* P-4m2 InGaP2(100) [zincblende (110)] on Pm-3m BaSnO3(110): r²SCAN+rVV10 with HSE06 band edges hole barrier from the film into the substrate 2.93 eV, electron barrier from the substrate into the film 2.13 eV
* trigonal Pr2O3(01-11)/trigonal SiO2(10-10) heterojunction: r²SCAN+rVV10 with HSE06 band edges (remark: 4f levels left out) hole barrier from the film into the substrate 1.44 eV, electron barrier from the substrate into the film -1.23 eV